1. HoMg (110) [Pm-3m] deposited on Pr2O3 (110) [Ia-3]: r2SCAN+rVV10 (remark: this method failed a lab check: work of separation) separation work 1.38 J/m2
2. Sr3P2O8 (01-12) [R-3m] deposited on GaSb (110) [F-43m]: r2SCAN+rVV10 separation work 0.388 J/m2, shortest distance across the interface 1.99 Å, interface dipole barrier -0.943 eV
3. VIr3 (100) [Pm-3m] deposited on Au (100) [Fm-3m], coincidence cell 2: r2SCAN+rVV10 separation work 4.09 J/m2, shortest distance across the interface 2.65 Å, ΔΦ (VIr3 relative to Au) 0.00853 eV
4. RuAl (110)/ZrO2 (210) (polar orthorhombic hafnia structure) interface: r2SCAN+rVV10 (remark: this method failed a lab check: a work of adhesion's change between two substrates) ideal work of separation (W_sep) 1.48 J/m2, Wad (capped at 2γ_metal) 1.48 J/m2, equilibrium contact angle 117 degrees